First-principles data

r2SCAN run on Sc3HfN (R-3m) finished: density of states at the Fermi level = 0.556 per eV per atom